Computed values

Calculations on rutile SnO$_{2}$ (-1% biaxial strain in the (001) plane) with GGA-PBE yield an out-of-plane strain ε$_{⊥}$ for the (001) orientation of 0.701 %. With GGA-PBEsol, we obtain for MgNiH$_{2}$ [P4/mmm] (+3% biaxial strain in the (001) plane) (remark: doubtful) an out-of-plane strain ε$_{⊥}$ for the (001) orientation of -2.424 %. Calculations on Co$_{2}$Ag [I4/mmm] (-1.2% biaxial strain in the (001) plane) with GGA-PBEsol yield an out-of-plane strain ε$_{⊥}$ for the (001) orientation of 1.693 %. With GGA-PBE, we obtain for BaCaTi$_{2}$O$_{6}$ [P4mm] (+2% biaxial strain in the (001) plane) an out-of-plane strain ε$_{⊥}$ for the (001) orientation of -4.404 %. With GGA-PBEsol, we obtain for BaSrIrO4 [I4mm] (+2.4% biaxial strain in the (001) plane) an out-of-plane strain ε$_{⊥}$ for the (001) orientation of -1.322 %. With r2SCAN meta-GGA, we obtain for SrRuO$_{3}$ [I4/mcm] (-3% biaxial strain in the (001) plane) an out-of-plane strain ε$_{⊥}$ for the (001) orientation of 2.737 %. Calculations on Ruddlesden-Popper Sr$_{2}$ZrO$_{4}$ (+0.8% biaxial strain in the (001) plane) with r2SCAN meta-GGA yield an out-of-plane strain ε$_{⊥}$ for the (001) orientation of -0.485 %. With GGA-PBE, we obtain for InAlP$_{2}$ [P-4m2] (-0.5% biaxial strain in the (001) plane) an out-of-plane strain ε$_{⊥}$ for the (001) orientation of 0.513 %. With GGA-PBEsol, we obtain for Hf$_{2}$Ta$_{3}$Nb$_{2}$C$_{7}$ [I4mm] (-1% biaxial strain in the (001) plane) an out-of-plane strain ε$_{⊥}$ for the (001) orientation of 0.326 %. With GGA-PBEsol, we obtain for Ba2FeNbO6 [P4/mmm] (-1% biaxial strain in the (001) plane) an out-of-plane strain ε$_{⊥}$ for the (001) orientation of 1.061 %. Calculations on Ba$_{2}$TiSnO$_{6}$ [P4/mmm] (-1.2% biaxial strain in the (001) plane) with GGA-PBEsol yield an out-of-plane strain ε$_{⊥}$ for the (001) orientation of 0.815 %. Calculations on TaNbAl$_{6}$ [P4/mmm] (+0.5% biaxial strain in the (001) plane) with GGA-PBEsol yield an out-of-plane strain ε$_{⊥}$ for the (001) orientation of -0.185 %. With PBE+D3(BJ), we obtain for CdHg$_{3}$Br$_{8}$ [P-42m] (-1% biaxial strain in the (001) plane) an out-of-plane strain ε$_{⊥}$ for the (001) orientation of 1.587 %. With r2SCAN meta-GGA, we obtain for Ta$_{5}$Ge$_{3}$ [I4/mcm] (+1% biaxial strain in the (001) plane) an out-of-plane strain ε$_{⊥}$ for the (001) orientation of -0.823 %. With r2SCAN meta-GGA, we obtain for wolframite-type ScNbO$_{4}$ [P2/c] (+2% biaxial strain in the (001) plane) an out-of-plane strain ε$_{⊥}$ for the (001) orientation of -1.692 %. Calculations on Cs3BrI2 [I4/mmm] (-0.75% biaxial strain in the (001) plane) with GGA-PBEsol yield an out-of-plane strain ε$_{⊥}$ for the (001) orientation of 0.158 %.